Simulation summary

ZnO (P63mc) with In on 2.08% of the Zn sites (8.8×10²⁰ cm⁻³), periodic array of neutral dopants, at the undoped r2SCAN lattice, no spin-orbit coupling / HSE06 on r2SCAN geometries (remark: not checked against measurements) / Fermi energy measured from the bottom of the conduction band 1.008 eV
the intermediate in the aqueous cleavage of the Si-N bond of Si(OH)3-NH2 (a cluster model of silicon nitride) by OH⁻, no further explicit waters, etchant at 1 mol/L, associative path; at this point: adduct / ωB97M-V/SMD//B3LYP-D4 / Wiberg bond index of the Si–N bond to the leaving group 0.31 / IAO charge on the central Si atom 1.80 e / intrinsic atomic orbital (IAO) charge of the departing nitrogen -0.77 e
the reaction CCHCHCCHC(C)O* → CCHCHCCHCO* + C* on Rh(211) / rev-vdW-DF2 (remark: not checked against measurements) / reaction energy for separately adsorbed reactants and products -0.74 eV
gas-phase dissociative ionization e⁻ + Si(CH2SiMe3)F3 → SiF3 + CH2SiMe3⁺ (rearranged) + 2 e⁻ / PBE0-D3(BJ)//ωB97X-D3(BJ) (remark: not checked against measurements) / Eth (thermochemical, 0 K) 10.66 eV
diamond-cubic germanium [Fd-3m], Au diffusing interstitially, path: the lowest for long-range travel, charge +1 / r2SCAN meta-GGA (remark: an unconfirmed saddle) / barrier height for migration 0.27 eV
zinc-blende CdS [F-43m], W on Cd's site / DD-RSH-CAM / minimum W–S interatomic distance in charge state +1 2.38 Å / displacement of W from the lattice site in charge state +1 0.07 Å
H2S adsorbed on chlorinated α-Al2O3(0001), with 5.1 terminal Cl and 5.1 bridging OH per nm², adsorbed as the whole molecule, 0.73 per square nanometre / r2SCAN+rVV10 / shortest H···S hydrogen-bond distance (surface O-H donor) 2.22 Å / maximum adsorption-induced S–H bond length change 0.002 Å
clean TiN(100), MoCl5 adsorbed, in-plane cell area 1.16 nm² / r2SCAN+rVV10 / shortest Cl–Ti distance between the molecule and the surface (Cl in the molecule, Ti in the surface) 2.42 Å / shortest Mo–N distance between the molecule and the surface (Mo in the molecule, N in the surface) 2.23 Å / largest Mo-Cl bond stretch on adsorption 10 % / adsorbate net charge from Bader analysis -1.43 e
I⁻ production by DEA to gas-phase SnHI2 with SnHI as the neutral fragment / CCSD(T)//ωB97X-D3(BJ) (remark: not checked against measurements) / Eth (thermochemical, 0 K) -1.65 eV
transformation of SiH(NH2)2(NHSiH3) plus H3PO4 into SiH3(NH2) plus P(O)(OH)2(OSiH(NH2)2) under aqueous conditions, pure water as a continuum only, non-dissociated solutes at 1 mol/L / PBE0-D3(BJ)/SMD//B3LYP-D4 (remark: checked against only a few measurements) / Gibbs free energy of reaction at 25 °C -60.4 kJ/mol
a-InGaZnO (In:Ga:Zn = 4:1:1), O atom (bonded to 2 In and 1 Ga; 2.68 Å from the defect) at interstitial H (charge -1; as H on metal; nearest metals In at 1.9 Å, In at 2.0 Å, Ga at 2.8 Å, In at 3.0 Å and In at 3.1 Å) / r2SCAN meta-GGA (remark: not checked against measurements; a learned potential made the glass; usually not the lowest form at this charge; without the cell's charged background, about 0.2 eV higher per unit of positive charge; with the core hole its sign may differ) / initial-state O 1s core-level shift (CLS) from the mean O binding energy in the defect-free film -0.07 eV / O 1s binding energy shift without final-state effects, relative to the same atom in the absence of the defect -0.12 eV
diamond cubic silicon [Fd-3m], substitutional S dopant paired with a substitutional S dopant (SSi–SSi), q = +2 / r2SCAN meta-GGA (remark: such values missed their lab check; one k-point can split like atoms by about 0.3 eV; the frozen core may make Si's shifts 10 to 20% too large) / Si 2p ΔBE (initial state, defective minus perfect crystal, 6-atom average at 3.1 Å from the defect center) 1.38 eV / Si 2p ΔBE (initial state, defective minus perfect crystal, 4-atom average at 4.0 Å from the defect center) 0.65 eV / Si 2p ΔBE (initial state, defective minus perfect crystal, 6-atom average at 5.0 Å from the defect center) 0.44 eV
amorphous Si36O75H6 cell representing SiO2 with one OH per six silicon atoms, reaction Si-OH + H2O → Si-OH + H2O of one molecule with one Si-OH bond, scission of one typical 1.62 Å bond, first shell of attacked Si: 4 O, of departing O: 1 H + 1 Si, O-centered angle involving this bond 118° / r2SCAN+rVV10 (remark: not checked against measurements; the glass is a bond-switching model) / energy of the unreacted molecule adjacent to the bond vs. the isolated molecule and guest-free glass -0.57 eV
the gas-phase dissociation MoF2⁻ → MoF⁻ + F / ωB97M-V//ωB97X-D3(BJ) (remark: not checked against measurements; a ground state's spin is unsure) / dissociation energy at 0 K 5.67 eV
gaseous SnFCl3, name: trichlorofluorotin / B2GP-PLYP-D3(BJ)//ωB97X-D3(BJ) (remark: not checked against measurements) / vertical ionization potential 12.33 eV / IE_ad 11.56 eV / EA_v 1.33 eV / adiabatic electron affinity (EA_a) 2.52 eV / anion VDE 3.62 eV
clean RuAl(110), C atom (bonded to 2 H and C, and to Ru of the surface) of intact adsorbed GaEt3, at a coverage of 1.00/nm² / r2SCAN ΔSCF on r2SCAN+rVV10 geometries (remark: not checked against measurements; partly dissociated, with a bond stretched by over 18%; at best metastable, as a reacted form is lower) / core-level C 1s binding-energy shift (relative to C bonded to 2 H, C and Ga in gaseous GaEt3, after adding the adsorbate-free surface's work function) -0.95 eV / initial-state part of the C 1s shift (relative to C bonded to 2 H, C and Ga in gaseous GaEt3, after adding the adsorbate-free surface's work function) 1.69 eV / final-state (screening) part of the C 1s shift (relative to C bonded to 2 H, C and Ga in gaseous GaEt3, after adding the adsorbate-free surface's work function) -2.64 eV
Mg+Zr co-substituted GaN in the zinc blende structure (cation site fractions: Mg 4.17%, Zr 4.17%), zero stress, one Ga44Mg2Zr2N48 special quasirandom structure (SQS) / r2SCAN+rVV10 / ECN of N 4.0 / mean N bond length 1.955 Å
a-HfO2-coated a-InGaZn4O7, Hf atom (bonded to 6 O at 1.98 to 2.20 Å; 1.7 Å into the amorphous HfO2 from the interface) in a stack / PBEsol ΔSCF on HSE06 geometries (remark: atoms' shifts narrowly missed their lab check; one small model of the interface; the frozen core made Hf's shifts 21% too large in test molecules) / Hf 4f core-electron binding energy shift (ΔCEBE), with the a-HfO2 interior average set to zero -0.09 eV / initial-state contribution to the Hf 4f core-level shift relative to the mean line inside the amorphous HfO2 -0.10 eV / Hf 4f final-state shift vs. the mean BE inside the a-HfO2 layer 0.01 eV
alpha-quartz silica [P3_221], substitutional Sn impurity at the Si site paired with the O vacancy (SnSi–VO), total spin moment of 0 μB in the 0 charge state and 1 μB in the -1 charge state / r2SCAN meta-GGA (remark: such values missed their lab check) / Franck–Condon relaxation energy in charge state 0 after a vertical transition from charge state -1 1.61 eV / Huang–Rhys factor on the q = 0 potential energy surface, starting from the q = -1 structure 71 / ħω_eff, charge state q = 0, along the 0/-1 configuration coordinate 19 meV / ħω_eff, charge state q = -1, along the 0/-1 configuration coordinate 21 meV / 0 K emission peak width (FWHM) for capture of a VBM hole by the -1 charge state 0.58 eV
HCl on the Ni/Si-terminated (111) surface of NiSi / rev-vdW-DF2 (remark: this method missed its lab check) / adsorption energy (negative values indicate binding) -0.28 eV
polar orthorhombic (Pca21) Hf0.5Zr0.5O2 with Y on 12.5% of the cation sites and Nb on 12.5% of the cation sites, zero stress, one Hf12Zr12Y4Nb4O64 special quasirandom structure (SQS) / DFT-LDA (remark: not checked against measurements) / cell parameter a 5.208 Å / lattice constant b 5.014 Å / lattice constant c 5.035 Å
Ga dangling bond with two As and one O back-bond near the Al2O3/cation-terminated In0.5Ga0.5As(001) interface, 0.5 Å into the In0.5Ga0.5As from interface 2, the lower cation-terminated (001) face of In0.5Ga0.5As against Al2O3, total charge +1, reaction: Ga-H + H on an anion → bare Ga + H2 / HISS (remark: one path at one site in one model; not checked against measurements) / E(initial) − E(neutral DB) − E(H2, gas) − E(hole at In0.5Ga0.5As VBM) -2.08 eV / energy of the transition state measured from the separated neutral dangling bond, H2 gas molecule and hole at the top of the In0.5Ga0.5As valence band -1.02 eV / EFS relative to isolated DB⁰ + H2(g) + h⁺ at the In0.5Ga0.5As VBM -1.36 eV
CH3C on the Al/Ir-terminated (110) surface of IrAl / rev-vdW-DF2 (remark: this method missed its lab check) / formation energy with CH4(g) and H2(g) as reference states 1.66 eV
the aqueous cleavage of the Si-Si bond of Si(SiH3)2(OH)-SiH3 (a cluster model of silicon) by HF, no further explicit waters, etchant at 1 mol/L, direct path with no adduct / r2SCAN-D4/SMD//B3LYP-D4 (remark: this method missed its lab check; the change with temperature is unreliable) / log10 of the Eyring rate constant per bond (s⁻¹) at 80 °C and 1 M etchant -9.7
gaseous SiPh⁻, triplet, anion of: phenylsilicon / ωB97X-D3(BJ) / net Hirshfeld charge on the Si atom -0.49 e / Hirshfeld charge on the phenyl ligand -0.51 e / integrated spin density on the Si atom (Hirshfeld partitioning) 1.61 / Hirshfeld spin population on the phenyl ligand 0.39
hafnium disilicide [Cmcm], Hf vacancy (VHf) / r2SCAN meta-GGA (remark: this method missed its lab check on diffusion in compounds; a lower path may exist) / migration energy along a 5.73 eV / Qa (E_f + Em), stoichiometric crystal at 300 °C 6.36 eV / b-axis migration barrier 6.36 eV / E_f + Em for diffusion along [010], stoichiometric crystal at 300 °C 6.98 eV / activation energy for migration along [001] 5.54 eV / c-axis diffusion activation energy Q, E_f + Em, stoichiometric composition at 300 °C 6.17 eV
cuprous oxide [Pn-3m], H interstitial defect paired with a H interstitial defect (H_i–H_i), charge 0, C1 symmetry, local vibrational mode: the highest of 6 found about its light atoms, mainly a stretch of O-H / r2SCAN meta-GGA (remark: the structure may be metastable in r2SCAN; the defect has a further local mode, which wasn't calculated) / fraction of the mode's kinetic energy on the defect H atom nearest to O 0.94 / squared amplitude of the normalised mass-weighted eigenvector on one O atom at a distance of 0.98 Å from the defect H 0.06 / angle between ⟨111⟩ and the displacement of the defect H atom closest to O 9 degrees
delta′-dititanium nitride, r²SCAN geometry / r2SCAN + Boltzmann transport with a constant mean free path (remark: this method missed its lab check; the mean Hall coefficient's sign depends on the scattering that is assumed; the bands' parts of the mean Hall coefficient nearly cancel, so unequal scattering could change even its sign) / ordinary low-field Hall coefficient RH for B ∥ a at 295 K (negative for electrons) 1.03 ×10⁻¹⁰ m³/C / low-field ordinary Hall coefficient RH at 295 K for B ∥ c -0.490 ×10⁻¹⁰ m³/C / directionally averaged low-field Hall coefficient R0 at T = 295 K 0.524 ×10⁻¹⁰ m³/C
Pca2_1 Hf0.5Zr0.5O2 (100) slab in vacuum (6 cation layers), clean slab, polar axis along c, alternating Hf/Zr layers, in-plane lattice constants optimized, areas and face polarity labels taken from the as-cut slab / r2SCAN on r2SCAN+rVV10 geometries (remark: not checked against measurements; the film left that phase as it relaxed, and what it became depends on the search) / surface excess energy per unit area relative to the parent crystal, averaged over both sides 1.182 J m-2 / ΔE vs. bulk monoclinic (P21/c) 368.2 meV per cation / vacuum level offset ΔE_vac (positive polar face minus negative polar face) -0.01 eV
pristine ruthenium (0001) substrate, C atom (in CH3Al; bonded to 3 H and Al) of reacted AlHMe2 (split into CH4Al (on Ru) and CH3 (on Ru)), at a coverage of 0.99/nm² / r2SCAN ΔSCF on r2SCAN+rVV10 geometries (remark: its lab check passed, but had no case like this; other products may be lower) / C 1s core-level binding energy relative to EF (calibrated against one experimental peak) 283.33 eV
F on O's site in amorphous InGaZnO4 of low density (5.24 g/cm³), at an O site originally bonded to Ga at 1.87 Å, In at 2.11 Å, In at 2.15 Å, Fermi level at the conduction band minimum, against ½F2 and ½O2 / HSE06 (relaxed in HSE06) (remark: a learned potential made the glass; not checked against measurements; one site in one model) / defect formation energy, q = +1 -0.41 eV / defect formation energy, q = -1 0.76 eV
dissociation of adsorbed CH3NC(CH3)NCH into adsorbed CH3NC(CH3)NC and H on Cu(111) / rev-vdW-DF2 / C-H bond length in the transition state (breaking bond) 1.57 Å / absolute value of the transition-state imaginary frequency, frozen slab 893 cm-1 / Bader charge on the adsorbate in the transition state (net) -0.60 e / ΔE_ZPE‡ for the forward reaction -0.18 eV